Simulation summary

HSE06 gives CaInO2Cl (C2/m) a volume of 18 A^3/atom.